[r²SCAN+rVV10, without spin-orbit coupling, averaged at 300 K, over all directions] HfSn₂S₄ (Pnma): avg. m_h* = 0.96 m₀
[Boltzmann equation in PET-MAD, on a structure that the potential relaxed and DFT didn't] Cu₃Mg₂TaO₆ (C2/m), temperature: 300: direction-averaged lattice thermal conductivity at 300 K from the phonon BTE with a machine-learning interatomic potential = 5.51 W/(m K), phonon thermal conductivity in the direction of highest conductivity at 300 K from Boltzmann transport calculations with an ML potential = 8.29 W/(m K), κ_L along the lowest-κ direction at 300 K (MLIP, BTE) = 3.60 W/(m K), ratio of κ_L along the most conductive direction to that along the least conductive at 300 K (Boltzmann transport, ML interatomic potential) = 2.30, average isotopically pure lattice thermal conductivity at 300 K (BTE, machine-learning potential) = 5.59 W/(m K), MLIP-BTE average phonon linewidth normalized by frequency at 300 K = 2.79 %
[r2SCAN] Fe₂Pt₃ (Fdd2), (101) surface: surface energy σ = 1.9 J m⁻²
[r2SCAN] Bi₈TiF₆ (C2/m), (110) surface: surface energy σ = 0.1 J m⁻²